Simulation summary

At the PBEsol on HSE06 geometries level, the chlorine–magnesium complex (ClO–MgZr) in m-ZrO2 (charge 0, spin 1/2, on the O site with 3 Zr at a mean 2.09 Å, about C1 symmetry, nucleus: Zr with 6 O at 2.05 to 2.25 Å and 1 Cl at 2.67 Å, 5.1 Å from the atom with the most spin) (remark: this charge is never the stable one) shows an e²qQ/h (⁹¹Zr) of -43.2 MHz and a Voronoi atomic spin population ρ of 0.009 electrons.